With LAK, we obtain for a neutral Rh-on-La antisite in La2Rh3Al in R-3m (24-atom cell, from the pure elements) (remark: doubtful: it includes the strain energy of another functional's geometry) a formation energy E_f of 1.16 eV.

Calculations on the (010) surface of ZrTiNbN3 in C2/c (4.7 Å film) with PBEsol yield a workfunction of 3.10 eV.